Simulation summary

LC-ωPBE-D3(BJ)/SMD//B3LYP-D4 predicts that the aqueous cleavage of the Si-Ge bond of Si(OSiH3)2(GeH3)-GeH3 (a cluster model of SiGe under its native oxide) by F⁻ (3 further explicit waters, etchant at 1 mol/L, associative path) (remark: this method missed its lab check; the change with temperature is unreliable; rough, as its top isn't a saddle; ωB97M-V's barriers for Ge and SiGe are far above those from measured etch rates) has a log10 of the pseudo-first-order Eyring rate constant per bond in s⁻¹ at 80 °C and 1 mol/L etchant of 1.3.

ωB97M-V/C-PCM//B3LYP-D4 gives the aqueous cleavage of the Sn-O bond of Sn(OH)3-OSn(OH)3 (a cluster model of SnO2) by oxalic acid (3 further explicit waters, etchant at 1 mol/L, a path on which the metal first binds the new group) (remark: this method missed its lab check; the change with temperature is unreliable; rough, as its top isn't a saddle; the metal has fewer neighbors than in many solids, so may react far more easily than its film; the metal may hold too few waters; ωB97M-V's barriers on metals are below measured ones; forms with a further bridge, which can be much lower, were left out) a log10 of the pseudo-first-order Eyring rate constant per bond in s⁻¹ at 80 °C and 1 mol/L etchant of 5.2.